DFT results

antifluorite K2O (Fm-3m), (110) surface, 6.7 Å film / DFT-HSE06 / computed minimum direct energy gap: 1.972 eV
wurtzite gallium phosphide (P6₃mc), neutral H at an interstitial site, 36-atom supercell / DFT-PBE / maximum atomic displacement in the host lattice: 0.742 Å
SbGaSe2Te (R3m), sheet, 2 layers / PBE+D3(BJ) (remark: doubtful) / electronic density of states near the Fermi level (within about 0.2 eV): 0.162 states/eV per atom
SiGeO₄ (Cmmm), (100) face, 6.1-Å-thick slab / rigid-ion Morse (force field) / surface energy: 1.80 J m⁻²
Zr₂TiPtSi₄ (Pm), neutral Zr vacancy defect (14-fold site), 32-site supercell, all Δμ = 0 relative to the elemental phases / DFT-PBE / formation energy: 3.20 eV
AuAg (R-3m), (11-20) surface, 8.8 Å film / PW91 / computed E_gap: 0.00 eV
BeCo2Si (Fm-3m), (110) surface, 9.4 Å film / DFT (LDA) / electronic density of states near the Fermi level (within about 0.2 eV): 0.547 states/eV per atom
Ba₄Te₃S (Pm3̄m) / DFT-PBEsol / mean electronic dielectric constant ε∞: 5.996 / long-wavelength index of refraction (isotropic average): 2.449 / ne − no: 0.000
HfMoN2 (P-6m2), neutral O interstitial, 36-atom cell / DFT-PBEsol / maximum atomic displacement in the host lattice: 0.168 Å
MoReS₂Te₂ (Imm2), neutral Te vacancy defect (next to 1 Mo and 2 Re), 24-atom supercell / AM05 / electronic density of states near the Fermi level (within about 0.4 eV): 0.390 states/eV per atom
TiPtSTe₃ (Pm), sheet, 2 layers thick / LDA (VWN) / electronic density of states near the Fermi level (within about 0.2 eV): 0.251 states/eV per atom
Au₅CuSn₆ (P3̄m1), (101̄0) face, 3.7-Å-thick slab / DFT-r2SCAN / electronic density of states near the Fermi level (within about 0.2 eV): 0.571 states/eV per atom
WSTe (P3̄m1), sheet, layer number N = 1 / PBE+D3(BJ) / electron effective mass m*: 0.62 m₀
In₂AlN₃ (P3m1), O-on-N substitution (site 6 of 6), 1-in-18 replacement / DFT-r2SCAN / lattice parameter along the a axis: 3.403 Å / c-axis length: 16.74 Å / doped-site bond distance d_avg, averaged over the 4 nearest neighbours: 2.164 Å / per-atom volume change ΔV/V0: 1.011 %
C16 Zr2Ni (I4/mcm), (101) surface, 8.0 Å film / DFT-PBEsol / work function: 3.59 eV
YIn₂GaN₄ (Cm) / SevenNet-l3i5 (machine-learned potential) / average volume per atom: 15.5 Å^3/atom